DFT results

With BEEF-vdW, we obtain for Ca2In (I4/mmm) a ΔHf of -0.31 eV per atom.

With optB88-vdW, we obtain for the zirconium vanadium titanium silicide ZrVTi2Si4 (#47) (remark: doubtful: it includes the strain energy of another functional's geometry) a ΔHf of -0.34 eV per atom.

With RPA@r2SCAN, we obtain for Nb2CSe2 (#166) (relaxed from C2/m) a ΔHf of -0.89 eV per atom.

Calculations on C6H9BF3NO (#14) with r2SCAN+D4 (remark: doubtful: it includes the strain energy of another functional's geometry) yield a ΔHf of -0.81 eV per atom.

With optPBE-vdW, we obtain for GeCO4 (I-4) (remark: doubtful: it includes the strain energy of another functional's geometry) a ΔHf of -1.37 eV per atom.

Calculations on ordered InSe0.5S0.5 (#160) with PBEsol+D3 yield a ΔHf of -0.58 eV per atom.

Calculations on CaO4 (P2/m) with RPA@r2SCAN yield a ΔHf of -1.05 eV per atom.

With r²SCAN, we obtain for the La-Cu-Ga compound La3Cu2Ga4 (#12) a ΔHf of -0.59 eV per atom.

Calculations on ZnPb4S4Se (#160) with r²SCAN yield a ΔHf of -0.62 eV per atom.

With r²SCAN, we obtain for the lead mercury selenide Pb3Hg2Se5 (#166) a ΔHf of -0.44 eV per atom.

Calculations on BaCa2Cd (Cmcm) with SCAN (remark: doubtful: it includes the strain energy of another functional's geometry) yield a ΔHf of -0.22 eV per atom.

With BEEF-vdW, we obtain for the strontium nickel oxide Sr2Ni3O8 (#12) (remark: doubtful: it includes the strain energy of another functional's geometry) a ΔHf of -1.41 eV per atom.

With r²SCAN, we obtain for Pb3Zn2Se2Te3 (R3m) a ΔHf of -0.45 eV per atom.

Calculations on the Hf-V-Mo-Ga compound HfVMoGa4 (#119) with GGA-PBEsol yield a ΔHf of -0.35 eV per atom.

With r²SCAN, we obtain for the magnesium mercury tin antimonide MgHgSn2Sb4 (#82) a ΔHf of -0.10 eV per atom.

With r²SCAN, we obtain for the vanadium ruthenium nickel silicide V3RuNi3Si5 (#160) (remark: doubtful: it includes the strain energy of another functional's geometry) a ΔHf of -0.25 eV per atom.